Calculated properties

crystal & space group & experiment & theory & ΔE$_f$ [eV per atom] \\
\hline
CoTa$_2$ & I4/mcm & - & r2SCAN & -0.2 \\
Tl$_2$Ni(H$_2$P$_2$O$_7$)$_2$·2H$_2$O & P$\bar{1}$ & - & r2SCAN+U+rVV10 & -1.7 \\
marcasite ruthenium diphosphide & - & - & HSEsol & -0.9 \\
V3Rh5 & Amm2 & - & OFR2 & -0.4 \\
cesium ruthenate(VI) (Cs$_2$RuO$_4$) & Pnma & - & r2SCAN & -1.5 \\
Pd4CuHg3 & P4/mmm & - & r2SCAN & -0.2 \\
CdRh$_4$Sc$_3$ & R$\bar{3}$m & - & r2SCAN & -0.9 \\
Si$_2$CN$_4$ & Aea2 & - & r2SCAN+rVV10 & -0.8 \\
HfMn6Sn6 & P6/mmm & - & r2SCAN & -0.1 \\
calcite-type scandium orthoborate & - & - & r2SCAN+rVV10 & -3.3 \\
HgAg$_2$TeBr$_2$ & Cmc2$_1$ & - & r2SCAN & -0.4 \\
IrBiSr$_2$O$_6$ & C2/m & - & r2SCAN & -1.9 \\
NbV3O8 & Cm & - & r2SCAN & -2.7 \\
NiMgLa$_2$O$_6$ & R$\bar{3}$ & - & HSE06 & -2.6 \\
strontium magnesium tantalate (Sr$_3$MgTa$_2$O$_9$) & P$\bar{3}$m1 & - & r2SCAN & -3.3 \\
VNaO$_2$ & R$\bar{3}$m & - & r2SCAN & -2.4 \\
NaSb & P2$_1$/c & formation enthalpy -15.8 kcal/mol (monoclinic, 298 K) & r2SCAN & -0.5 \\
ZnFe$_{14}$Ge & Cmmm & - & r2SCAN & 0.0 \\
WRb$_2$Br$_6$ & Fm$\bar{3}$m & formation enthalpy -1106 kJ/mol (single crystal, 298 K) & r2SCAN & -1.3 \\
Zr4TaN4 & I4/m & - & r2SCAN & -1.7 \\
Ti$_2$HfC$_3$ & Immm & - & r2SCAN & -1.0 \\
potassium tetrathiomolybdate(VI) (K$_2$MoS$_4$) & Pnma & - & r2SCAN+rVV10 & -1.1 \\
N$_2$H$_6$AsF$_5$ & Pnn2 & - & r2SCAN & -1.3 \\
CoFe$_4$ & I4/mmm & - & r2SCAN & -0.1 \\